We ran DFT (PBEsol) on ThGa$_{2}$ [P6/mmm] ((0001)-plane biaxial strain: +1.5%) and found that its out-of-plane strain normal to (0001) is -1.521 %.
We ran DFT (PBEsol) on VHfCN [R3m] ((0001)-plane biaxial strain: -0.5%) and found that its out-of-plane strain normal to (0001) is 0.329 %.
When TaWS$_{4}$ [P$\bar{6}$m2] ((0001)-plane biaxial strain: +1.5%) is calculated with PBE+D3(BJ), the out-of-plane strain normal to (0001) is -0.330 %.
We ran DFT (PBEsol) on Mg$_{2}$TiGeO$_{6}$ [R3] ((0001)-plane biaxial strain: +1.5%) and found that its out-of-plane strain normal to (0001) is -0.975 %.
We ran rev-vdW-DF2 on PbZnBiCl [P$\bar{6}$m2] ((0001)-plane biaxial strain: -2%) and found that its out-of-plane strain normal to (0001) is 0.720 %.
When ilmenite CdTiO$_{3}$ ((0001)-plane biaxial strain: +1%) is calculated with DFT (PBEsol), the out-of-plane strain normal to (0001) is -1.011 %.
We ran DFT (PBEsol) on HfZrTi2Nb2N6 [P3m1] (-1.2% biaxial strain in the (0001) plane) and found that its out-of-plane strain normal to (0001) is 1.044 %.
We ran r2SCAN meta-GGA on Y$_{2}$Sc$_{5}$N$_{7}$ [R$\bar{3}$m] ((0001)-plane biaxial strain: -2.25%) and found that its out-of-plane strain normal to (0001) is 0.994 %.